Calculated properties

TM run on Ca4BiTe2Br (Cccm) (remark: doubtful: it includes the strain energy of another functional's geometry) finished: formation energy = -1.5 eV/atom
r²SCAN+rVV10 run on rocksalt TaC (remark: doubtful: it includes the strain energy of another functional's geometry) finished: formation energy = -0.7 eV/atom [experimental value: formation enthalpy = -144.8 kJ/mol (face-centred cubic)]
PBEsol run on KZnP (P63/mmc) finished: formation energy = -0.5 eV/atom
r²SCAN-L run on Mg2Au2Ag (P4/mbm) (remark: doubtful: it includes the strain energy of another functional's geometry) finished: formation energy = -0.4 eV/atom
r²SCAN+D3(BJ) run on AgGaP2SeS5 (P1) finished: formation energy = -0.4 eV/atom
PET-OMat-S (machine-learned potential) run on Zn5SSe2Te2 (Cm) finished: formation energy = -0.6 eV/atom
MACE-MPA-0 (machine-learned potential) run on Ta6Co7 (R-3m) finished: formation energy = -0.2 eV/atom
PET-MAD-S 1.6 (machine-learned potential) run on RbNa2P (Pmmn) finished: formation energy = -0.4 eV/atom